1. RhBiF6 (space group R-3), Si on the Bi site, site fraction 1/4: r2SCAN substitution energy -1.74 eV
2. ordered Sc0.25In0.5Al0.25N (space group P2/m), S on the N site (next to 2 Al, 3 In and 1 Sc), site fraction 1/16: MS0 computed widest gap near the Fermi level 0.832 eV, computed gap between filled and empty levels 0.000 eV
3. CuIr4La2Si3 (space group P-4m2): vdW-DF-cx density of states within about 0.4 eV of the Fermi level 0.511 states/eV per atom
4. ordered TiNiGe0.5Si0.5 (space group Pmc2_1), (010) slab, t_film = 14.0 Å: vdW-DF-cx density of states within about 0.2 eV of the Fermi level 0.662 states/eV per atom
5. Cu8AuNi2 (space group C2/m), (001) slab, t_film = 5.5 Å: vdW-DF3-opt1 density of states within about 0.2 eV of the Fermi level 0.530 states/eV per atom
6. tetragonal silver indium selenide, Ni on the Ag site, site fraction 1/8: HSE06 computed widest gap near the Fermi level 0.671 eV, computed gap between filled and empty levels 0.671 eV, net spin moment of the cell 1 μB, largest spin moment on one atom 0.937 μB [measured: undoped AgInSe2 (chalcopyrite, I-42d): band gap 1.24 eV (direct)]
7. Pt3Al (space group I4/mcm), Ni substituting for Pt (site 1 of 2), 1 in 24: HSE06 density of states within about 0.4 eV of the Fermi level 0.419 states/eV per atom
8. AgAuBaGe2 (space group I-4m2), (100) slab, t_film = 9.1 Å: HSE06 (remark: doubtful: it includes the strain energy of another functional's geometry) surface energy 0.74 J/m²
9. Zn4Rh3Mn (space group P4/mmm), neutral vacant Rh site (8-fold site), 32 atoms per supercell: PBEsol density of states within about 0.4 eV of the Fermi level 0.544 states/eV per atom, spin polarisation near the Fermi level -20.74 %, net spin moment of the cell 13.94 μB, largest spin moment on one atom 3.257 μB
10. Cd3Pb3S4Se2 (space group Cm): WC computed widest gap near the Fermi level 1.029 eV, computed gap between filled and empty levels 1.029 eV
11. ordered GaP0.2Sb0.8 (space group Imm2): PET-MAD-S 1.6 (machine-learned potential) bulk modulus 53 GPa
12. SbTaO4 (space group Pnna), W on the Ta site, site fraction 1/8: r²SCAN+rVV10 net spin moment of the cell 1 μB, largest spin moment on one atom 0.441 μB
13. Mo3V2 (space group R-3m), (10-11) slab, t_film = 10.8 Å: r2SCAN mean distance to the nearest neighbour 2.559 Å, distance between the film's outermost nuclei 9.747 Å, shortest distance between two atoms 2.466 Å
14. FeNb6As2 (space group P-62m): SevenNet-0 (machine-learned potential) formation energy -0.37 eV per atom
15. Pd2TiSc (space group P4/mmm), (110) slab, t_film = 4.5 Å: SOGGA (remark: doubtful: it includes the strain energy of another functional's geometry) surface energy 1.54 J/m²
16. AgNCO (space group Cmcm), neutral N vacancy, 32-atom cell: r²SCAN+D3(BJ) mean outward shift of the defect site's first shell of neighbours -0.619 Å, largest shift of a host atom 1.576 Å